With r²SCAN, we obtain for W 4f in orthorhombic ditungsten carbide (reference: tungsten, in space group 229) a binding energy with respect to EF of 31.73 eV, a core-level shift of 0.33 eV, an initial-state shift of 0.52 eV and a screening contribution to ΔEB of -0.19 eV. Calculations on AuGaS2 (space group Cc) with r²SCAN yield a C46 of 4.9 GPa.